DFT results

| formula | symmetry | case | method | remark | ¹⁷O A-tensor eigenvalue of smallest magnitude [MHz] | principal component of A(¹⁷O) with the second-largest magnitude [MHz] | principal component of A(¹⁷O) with the largest absolute value [MHz] | core spin-polarisation contribution to A_iso(¹⁷O) [MHz] |
|---|---|---|---|---|---|---|---|---|
| monoclinic ZrO2 | P21/c | Cl on O's site next to Ga on Zr's site, charge +1, spin 1/2, on the O site with 3 Zr at a mean 2.09 Å, about C1 symmetry, nucleus: O with 2 Zr at 2.05 to 2.11 Å and 1 O at 2.26 Å, with the most spin | hybrid DFT (HSE06) | this charge is never the stable one | 46.8 | 48.7 | -254 | 86.9 |
| baddeleyite-type HfO2 | - | La substitutional on Hf next to a W substitutional on Hf (LaHf–WHf), charge -2, spin 3/2, about C1 symmetry, nucleus: O with 3 Hf at 2.03 to 2.13 Å, 2.86 Å from the atom with the most spin | hybrid DFT (HSE06) | - | -6.04 | -6.21 | -10.1 | 0.78 |
| α-Al2O3 | R-3c | Mg substitutional on Al next to a N substitutional on O (MgAl–NO), charge 0, spin 1, about C1 symmetry, nucleus: O with 4 Al at 1.85 to 2.01 Å, 2.63 Å from the atom with the most spin | hybrid DFT (HSE06) | - | -0.44 | -0.52 | -13.5 | 3.30 |